PET-OMat-S (machine-learned potential) gives BeZn3S2Se2 (Cmm2) a K0 of 66 GPa.
GGA-PBEsol gives B3N2P (Imm2) (biaxial ε∥ = -1%, (100) plane) (remark: without LO-TO splitting) a highest Γ-point phonon frequency of 1020 cm⁻¹.
DD-RSH-CAM predicts that Ca3BrCl5 (Amm2) has a calculated E_gap of 7.9 eV.
r²SCAN predicts that CsLuSe2 (P63/mmc) has a ρ_calc of 6.203 g/cm^3, a mean nearest-neighbor separation of 3.024 Å, an a-axis length of 4.158 Å, a unit-cell edge length c of 16.66 Å and a ⟨dNN⟩ (Se site, 3-fold coordination) of 2.842 Å.
GGA-PBEsol gives CdLa2PbO6 (R3) a lowest Γ-point phonon frequency excluding acoustic modes (imaginary reported as negative) of 105.3 cm⁻¹, an average ε∞ of 5.559, a long-wavelength refractive index n∞ averaged over polarisation directions of 2.358 and a signed birefringence (nε − nω) of -0.082.
DFT-LDA predicts that Cu2HgSnSe2Te2 (C2) has a calculated E_gap of 0.0 eV.
HSE gives NiAuPb2 (P-3m1) (biaxial ε∥ = -3.6%, (10-10) plane) a lowest Γ-point phonon frequency excluding acoustic modes (imaginary reported as negative) of 70.61 cm⁻¹.
r²SCAN gives V3IrRh2 (C2/m) a ⟨dNN⟩ (Rh site, 12-fold coordination) of 2.674 Å.
HSE gives zinc indium selenide (P-42m) an electron effective mass m* of 0.15 m₀.
AM05 predicts that Cs2LiTlCl6 (Fm-3m) (biaxial ε∥ = +1%, (001) plane) has a cell volume per atom of 29 Å3/atom.
GGA-PBEsol gives BaTl2Te4 (Cccm) a lowest Γ-point phonon frequency excluding acoustic modes (imaginary reported as negative) of 15.76 cm⁻¹.
B3PW91 gives Rb2ZrClI3Br2 (Cm) (remark: doubtful: the cell and its end members may not have kept one structure) a mixing energy relative to Rb2ZrClBr5 and Rb2ZrClI5 in the I4mm structure of -7.304 meV/atom.
GGA-PBEsol gives zinc silicon nitride (R-3m) a K0 of 252 GPa.
HSE predicts that CaO2 (Pa-3) has a cell volume per atom of 13 Å3/atom.
MACE-MPA-0 (machine-learned potential) gives TiFe4Pd (F-43m) (remark: without LO-TO splitting) a highest Γ-point phonon frequency of 265 cm⁻¹.
r²SCAN predicts that LaHf2Ni (P4/mmm) has a density of states within about 0.2 eV of the Fermi energy of 1.131 states/eV per atom, a Drude plasma energy ħω_p averaged over directions of 3.952 eV, a basal-plane Drude plasma energy ħω_p of 4.048 eV, an intraband plasma energy for polarisation parallel to the c axis of 3.753 eV, a direction-averaged ρλ of 12.75 10⁻¹⁶ Ω m² and a ρλ figure of merit for basal-plane transport of 12.88 10⁻¹⁶ Ω m².